Computed values

PBE+D3(BJ) run on trigonal ordered Na₀.₅Li₀.₅S (space group P3m1), (0001) in-plane biaxial strain of -1.5% (remark: doubtful: the differences between the cells may be largely numerical noise or rounding) finished: CBM effective mass = 0.49 mₑ
GFN1-xTB (tight binding) run on monoclinic GeN₈Si₄Sn (space group Pm), -3% biaxial strain parallel to (001), zero out-of-plane strain (remark: doubtful) finished: CBM effective mass = 1.71 mₑ
LDA run on SnPbSiO6 (space group P2) finished: CBM effective mass = 0.51 mₑ
r2SCAN+D4 run on tetragonal HLiO (space group P4/nmm), (001) in-plane biaxial strain of +2% finished: CBM effective mass = 0.66 mₑ
GLLB-SC run on trigonal SeSiSr₃ (space group P3m1), at 1 gigapascals finished: CBM effective mass = 0.49 mₑ
PBEsol run on rhombohedral Ga₂O₆ScY (space group R3) finished: CBM effective mass = 0.38 mₑ
TPSS run on rock salt BrLi (space group Fm-3m), at 1 gigapascals finished: CBM effective mass = 0.34 mₑ
WC run on LiHNb2O6 (space group R3), at 3 GPa (remark: doubtful) finished: CBM effective mass = 1.54 mₑ